cyclo[CH2CH2CH2CH2CH](ads) on TiSi(210) (Si-terminated, axis convention b < c < a) by optB88-vdW//rev-vdW-DF2 (remark: the same calculation in rev-vdW-DF2 missed its lab check) => formation energy (against CH4(g) and H2(g)) 3.53 eV
Mo(321) with adsorbed Mo(C6H6) by RPBE//rev-vdW-DF2 (remark: the same calculation in rev-vdW-DF2 missed its lab check) => formation energy (against Mo(s), CH4(g) and H2(g)) 6.51 eV
TiBr adsorbate on (021)-oriented C49 TiSi2 terminated by its Si plane (lattice constants a < c < b) by RPBE//rev-vdW-DF2 (remark: the same calculation in rev-vdW-DF2 missed its lab check) => formation energy (against Ti(s), HBr(g) and H2(g)) -2.45 eV
CHCHCHCC adsorbed on Ni-terminated δ-Ni2Si(100) (axes b < a < c) by rev-vdW-DF2 (remark: this method missed its lab check) => formation energy (against CH4(g) and H2(g)) 6.67 eV
peroxy linkage formed by self-trapped holes (charge state +2) in an amorphous oxide of In and Zn in the atomic ratio 1:3, on atoms within a few Å of an O site at the top of the valence band, originally bonded to Zn at 1.96 Å, Zn at 2.03 Å, In at 2.17 Å, In at 2.18 Å, Fermi level at the conduction band minimum, against the perfect film by DD-PBE0 (remark: a learned potential made the glass; not checked against measurements, and a related check on crystals missed; one site in one model) => formation energy (charge +2) 3.13 eV
adsorbed CH3CHCH on the Ru/Si-terminated (110) surface of CsCl-type RuSi by RPBE//rev-vdW-DF2 (remark: the same calculation in rev-vdW-DF2 missed its lab check) => formation energy (against CH4(g) and H2(g)) 3.53 eV
peroxy linkage formed by self-trapped holes (charge state +2) in an amorphous oxide of Ga and Zn in the atomic ratio 2:1, on atoms at most a few Å from an O site at the VB maximum, starting bond distances to Ga/Zn/Zn = 1.85/1.91/1.94 Å, E_C − E_F = 0, ref. perfect film by DFT-r2SCAN (remark: a learned potential made the glass; not checked against measurements, and a related check on crystals missed; one site in one model; the holes would rather be in the valence band) => formation energy (charge +2) 4.91 eV
substitutional F at the O site in amorphous Ga2O3, O site, d(Ga–O) = 1.82, 1.91, 1.95 Å in the defect-free cell, E_F = E_CBM, chemical potentials from ½F2 and ½O2 by HISS (remark: a learned potential made the glass; not checked against measurements; one site in one model) => formation energy (charge +1) 0.52 eV
extra hydrogen atom in an interstitial position near the boundary between HfO2 (amorphous) and WSe2 (monolayer), 0.4 Å into the monolayer WSe2 from interface 1, bonded to 1 O at charge +1, bonded to 1 Hf at charge -1, Fermi level at the VBM of monolayer WSe2, against H2 molecules by HISS (remark: one site in one model; its depth differs with its charge; not checked against measurements) => formation energy (charge +1) -0.87 eV, formation energy (charge -1) 1.91 eV
OSiO on the Al-terminated (110) surface of Al3Ti by RPBE//rev-vdW-DF2 (remark: the same calculation in rev-vdW-DF2 missed its lab check; the surface itself rearranges) => formation energy (against H2O(g), SiH4(g) and H2(g)) -1.87 eV
F on O's site in amorphous In-Ga-Zn oxide (In:Ga:Zn = 1:1:2), at an O site originally bonded to In at 2.04 Å, Zn at 2.07 Å, Zn at 2.10 Å, In at 2.17 Å, Fermi level at the conduction band minimum, against ½F2 and ½O2 by DD-PBE0 (remark: a learned potential made the glass; not checked against measurements; one site in one model) => formation energy (charge +1) -0.44 eV, formation energy (charge -1) -0.98 eV
N adatom on the Ru(0001) surface with an initial NH areal density of 9.8 nm⁻², slab cell with a surface area of 1.02 nm² by RPBE//rev-vdW-DF2 (remark: the same calculation in rev-vdW-DF2 missed its lab check on clean surfaces) => formation energy (against NH3(g) and H2(g)) 1.38 eV, change in adsorption energy from the clean surface (positive if weaker) 1.32 eV
O-site Cl dopant in low-density a-InGaZnO4 (5.53 g/cc), Fermi energy at the conduction band edge, ½Cl2 and ½O2 reference states, O site formerly bound to Ga (1.85 Å), Zn (1.93 Å), In (2.14 Å) by HISS (remark: a learned potential made the glass; not checked against measurements; one site in one model; the ion has left its site, so it's more like an interstitial near a neutral vacancy; includes a lasting rearrangement of the glass) => formation energy (charge -1) 1.67 eV
O-vacancy defect near the interface between Al2O3 and Al0.25Ga0.75N(0001), depth 2.9 Å in a-Al2O3 from interface 2 with the N face (000-1) of Al0.25Ga0.75N, site with 3 Al neighbours, E_F = E_V(Al0.25Ga0.75N), referenced to isolated O2 molecules by DFT-HSE06 (remark: one site in one model; includes a wider rearrangement of the stack; a lower structure may be missing; not checked against measurements) => formation energy (charge +2) 1.78 eV
Co(0001) with adsorbed CH3C(O)NC by r²SCAN+rVV10//rev-vdW-DF2 (remark: the same calculation in rev-vdW-DF2 missed its lab check) => formation energy (against CH4(g), NH3(g), H2O(g) and H2(g)) 4.29 eV
oxygen interstitial close to the amorphous Al2O3/amorphous InGa3Zn2O8 interface, 1.2 Å into the amorphous Al2O3 from interface 2, bonded to 1 Ga + 1 O + 1 Zn at charge +2, bonded to 2 Al + 1 Zn at charge -2, Fermi level at the VBM of amorphous InGa3Zn2O8, against O2 molecules by DFT-HSE06 (remark: one site in one model; includes a wider rearrangement of the stack; not converged with the cell's size; not checked against measurements) => formation energy (charge -2) 4.94 eV
substitutional nitrogen impurity (N_O) in an amorphous oxide of In and Ga in the atomic ratio 1:2, on a fourfold O site with Ga (1.89, 2.10 Å) and In (2.21, 2.24 Å) neighbors in the pristine host, Fermi energy at the conduction band edge, with respect to ½N2 and ½O2 by DFT-HSE06 (remark: a learned potential made the glass; not checked against measurements, and a related check on crystals missed; one site in one model) => formation energy (charge +1) 5.15 eV, formation energy (charge -1) 3.47 eV
CH2OH on Al/Co-terminated CoAl(110) by RPBE//rev-vdW-DF2 (remark: the same calculation in rev-vdW-DF2 missed its lab check) => formation energy (against CH4(g), H2O(g) and H2(g)) 1.67 eV
cyclo[C(O)CCHCHCH]* on Cu(111) by r²SCAN+rVV10//rev-vdW-DF2 (remark: the same calculation in rev-vdW-DF2 missed its lab check) => formation energy (against H2O(g), CH4(g) and H2(g)) 7.82 eV
CF adsorbed on Rh(211) by RPBE//rev-vdW-DF2 (remark: the same calculation in rev-vdW-DF2 missed its lab check) => formation energy (against CH4(g), HF(g) and H2(g)) 1.61 eV
CH3C(CH3)NCCH3 adsorbed on Si-terminated CoSi2(111) by r²SCAN+rVV10//rev-vdW-DF2 (remark: the same calculation in rev-vdW-DF2 missed its lab check) => formation energy (against CH4(g), NH3(g) and H2(g)) 4.67 eV
CH3CH(CH3)NCHCHNC(CH)CH3 on Al/Ni-terminated NiAl(110) by r²SCAN+rVV10//rev-vdW-DF2 (remark: the same calculation in rev-vdW-DF2 missed its lab check) => formation energy (against CH4(g), NH3(g) and H2(g)) 8.25 eV
fluorine substituting for oxygen in amorphous indium gallium zinc oxide (In:Ga:Zn = 3:1:1), O site with bonds to Zn (1.91, 1.94 Å) and In (2.10 Å) before defect formation, ε_F at the CBM, μ = ½E(F2) and ½E(O2) by DFT-HSE06 (remark: a learned potential made the glass; not checked against measurements; one site in one model; may include the glass's own relaxation) => formation energy (charge +1) -1.34 eV
interstitial F in amorphous In-Ga-Zn oxide (In:Ga:Zn = 2:1:3), at a site where it rests at charge -1 as a fluoride ion, with F bonded to Zn at 2.08 Å, Zn at 2.08 Å, Zn at 2.37 Å, Fermi level at the conduction band minimum, against ½F2 by DFT-r2SCAN (remark: a learned potential made the glass; not checked against measurements; one site in one model) => formation energy (charge -1) -2.75 eV